Simulation summary

ordered Hf0.5Ti0.5Fe2 (#216) by HSE → computed bandgap 0.00 eV
LaNbN2 (#62) by r²SCAN → computed bandgap 0.00 eV
C12H12N2O2S (P-1) by r2SCAN+rVV10 → computed bandgap 2.12 eV
YAuSnTe3 (#11) by HSE → computed bandgap 0.98 eV
C12H18Fe3N4O18 (#2) by HSE → computed bandgap 1.55 eV
Ba3UZr2O9 (#164) by HSE → computed bandgap 1.78 eV
ThSe2I2 (C2/m) by r2SCAN+rVV10 → computed bandgap 2.04 eV
Li4AlAsO6 (#5) by HSE → computed bandgap 6.17 eV
Sr2NiRuO6 (#87) by HSE → computed bandgap 0.62 eV
RaFeCl4 (#98) by r2SCAN+U+rVV10 → computed bandgap 2.96 eV
ZrFe5Si3 (#123) by HSE → computed bandgap 0.00 eV
LaAg2BiS4 (#10) by HSE → computed bandgap 1.29 eV
Mn3FeN4 (#121) by HSE → computed bandgap 0.00 eV
TmCuSb2 (#129) by r²SCAN (remark: 4f levels left out) → computed bandgap 0.00 eV
Cs6NbP4 (#186) by HSE → computed bandgap 0.21 eV
Rb6MnS4 (#186) by r2SCAN+rVV10 → computed bandgap 1.59 eV
In2HfBr6 (#148) by HSE → computed bandgap 3.37 eV
CsAmS4 (#125) by HSE → computed bandgap 1.32 eV
Ba2SrO3 (#164) by GW (G0W0@r2SCAN) → computed bandgap 4.33 eV
AsS5Cl (P1) by HSE → computed bandgap 2.95 eV
FeCr4F12 (#71) by HSE → computed bandgap 0.00 eV
Cs2OsOCl5 (#107) by HSE → computed bandgap 1.93 eV
ordered MoTe1.5S0.5 (#156) by r2SCAN+rVV10 → computed bandgap 0.27 eV
Rb3Cm(PO4)2 (#164) by HSE → computed bandgap 6.00 eV